DFT results

[r2SCAN+rVV10] Mg2Cd2TeS3 in Pmc21: magnetic moment = 0.00 μB/atom
[r2SCAN+D4] SbSF in Cc, No. 9: magnetic moment = 0.00 μB/atom
[r²SCAN] K4HgAs2 (potassium mercury arsenide) in R-3m, No. 166: magnetic moment = 0.00 μB/atom
[GGA-PBEsol] BaZrF6 in Cmme: magnetic moment = 0.00 μB/atom
[r²SCAN] K2GeH6 in Fm-3m, No. 225: magnetic moment = 0.00 μB/atom
[GGA-PBE] Ta5ReB4 (tantalum rhenium boride) in P4/m, No. 83: magnetic moment = 0.00 μB/atom
[GGA-PBE] LaTaO4 (lanthanum orthotantalate) in Cmcm, No. 63: magnetic moment = 0.00 μB/atom
[r2SCAN+rVV10] Ta4VC5 (tantalum vanadium carbide) in I4/m, No. 87: magnetic moment = 0.00 μB/atom
[r2SCAN+U] Cs2MnF5 (cesium manganese fluoride) in I4mm, No. 107 (remark: the magnetic order is undecided): magnetic moment = 0.50 μB/atom
[r2SCAN+rVV10] LaCuPt2Se4 (lanthanum copper platinum selenide) in P42/mmc, No. 131: magnetic moment = 0.00 μB/atom
[r2SCAN+U] Ca5Mn2O7 in R-3m: magnetic moment = 0.00 μB/atom
[r²SCAN] Ca5SiAs2 in Cmcm, No. 63: magnetic moment = 0.00 μB/atom
[r²SCAN] TaTc4P2 (tantalum technetium phosphide) in P42/mnm, No. 136: magnetic moment = 0.00 μB/atom
[r²SCAN] Tl2AlF5·H2O in Cmcm: magnetic moment = 0.00 μB/atom
[r²SCAN] Fe-Co-Pt compound FeCoPt in P-3m1, No. 164: magnetic moment = 1.81 μB/atom
[r2SCAN+U] Cs2KMnO4 in Pmn21 (remark: the magnetic order is undecided): magnetic moment = 0.00 μB/atom
[r²SCAN] TaZn in Pm-3m: magnetic moment = 0.00 μB/atom
[r²SCAN] Mn3GaAs (manganese gallium arsenide) in P4/nmm, No. 129: magnetic moment = 0.00 μB/atom
[r²SCAN] Cs2WSe4 (cesium tungsten selenide) in Fd-3m, No. 227: magnetic moment = 0.00 μB/atom
[r²SCAN] VTcOsGe (vanadium technetium osmium germanide) in F-43m, No. 216: magnetic moment = 0.00 μB/atom
[r²SCAN] Gd2WO6 (gadolinium tungsten oxide) in P2/c, No. 13: magnetic moment = 0.00 μB/atom
[r²SCAN] CsKPtP2 (cesium potassium platinum phosphide) in Pc, No. 7: magnetic moment = 0.00 μB/atom
[r2SCAN+U] Y2Mn3O6 in C2/m (remark: the magnetic order is undecided): magnetic moment = 0.00 μB/atom
[r²SCAN] SrCu4Sb3 (strontium copper antimonide) in P4/mmm, No. 123: magnetic moment = 0.00 μB/atom
[r2SCAN+U] CsSr2Cr2F11 (cesium strontium chromium fluoride) in I4/mmm, No. 139: magnetic moment = 0.00 μB/atom
[GGA-PBE] Nb6SiB2 in P-62m, No. 189: magnetic moment = 0.00 μB/atom
[r²SCAN] OsSe2 (osmium diselenide) in Pa-3, No. 205: magnetic moment = 0.00 μB/atom
[r2SCAN+rVV10] SmCuO2 in R-3m (remark: 4f moments left out): magnetic moment = 0.00 μB/atom
[r²SCAN] AcAuSb in P63/mmc: magnetic moment = 0.00 μB/atom
[r²SCAN] Li2Pt3Cu in P63/mmc: magnetic moment = 0.00 μB/atom
[r2SCAN+rVV10] Zn2Al2S5 in P3m1: magnetic moment = 0.00 μB/atom
[GGA-PBE] Mg-Ni-In compound MgNi4In in F-43m, No. 216: magnetic moment = 0.00 μB/atom